Calculated properties

Crystal & Case & Functional & Remark & Result \\
\hline
isolated ZrO₂(111) slab of 5 cation planes built from the cubic P4̄3m phase & substitutional NH on O sites, 2 per side per 45 Å² cell & r²SCAN+rVV10 & not checked against measurements; the film left that phase as it relaxed, and what it became depends on the search; the bare film was held to its symmetry & total-energy change per substitution of NH for O on the bare film, with uptake of NH₃ and release of H₂O (negative when energetically favoured) 0.961 eV \\
isolated slab with 6 metal-atom layers built from bulk P42/nmc HfO₂ in the (110) orientation & Miller indices referred to a 3.6 × 3.6 × 5.2 Å cell, 2 HCl adsorbed per 26 Å² surface cell on each side & r²SCAN+rVV10 & not checked against measurements; it may have no barrier to the lower form; the bare film was held to its symmetry; only metastable & adsorption energy per HCl relative to the bare film (negative if favorable) -1.827 eV \\
free-standing (001) slab of polar orthorhombic (Pca21) Hf₀.₅Zr₀.₅O₂ with 6 cation layers & after uptake of 1 HF on each of the two surfaces of a 26 Å² cell, polar axis [001], Hf and Zr occupying alternate planes, face polarity assigned from the original cut & r²SCAN+rVV10 & not checked against measurements; the film left that phase as it relaxed, and what it became depends on the search; rough, as the bare film leaves this phase & adsorption energy per HF relative to the bare film (negative if favorable) -2.079 eV \\